Simulation summary

We ran optB88-vdW//rev-vdW-DF2 on the reaction MoBr4(g) + 2 chd(g) → Mo(s) + 2 C6H6(g) + 4 HBr(g) (chd: 1,3-cyclohexadiene) (remark: this method missed its lab check, putting depositions too far uphill) and found that its electronic contribution to the reaction energy is 0.72 eV, its reaction Gibbs energy at 200 °C with all gaseous species at partial pressures of 1 bar is -1.40 eV, its reaction Gibbs energy at 300 °C with all gaseous species at partial pressures of 1 bar is -1.76 eV and its reaction Gibbs energy at 400 °C with all gaseous species at partial pressures of 1 bar is -2.11 eV.

When the reaction 1/2 [RuF5]2(g) + 5/3 SiH3CH3(g) → Ru(s) + 5/3 SiF3CH3(g) + 5/2 H2(g) is calculated with r2SCAN+rVV10//rev-vdW-DF2 (remark: this method missed its lab check, putting depositions too far uphill), the electronic contribution to the reaction energy is -10.26 eV, the reaction Gibbs energy at 200 °C with all gaseous species at partial pressures of 1 bar is -11.39 eV, the reaction Gibbs energy at 300 °C with all gaseous species at partial pressures of 1 bar is -11.61 eV and the reaction Gibbs energy at 400 °C with all gaseous species at partial pressures of 1 bar is -11.83 eV.